Calculated properties

Task: estimate the rev-vdW-DF2 on r2SCAN+rVV10 geometries result for one N atom on free-standing monolayer 1H-MoS2 with O in place of one S of the upper face (remark: barely checked against measurements; bonds of the sheet break open).
Answer: energy relative to ½ N2 (at its deepest site) 3.39 eV and energy relative to an adatom on the pristine sheet (at its deepest site) -0.29 eV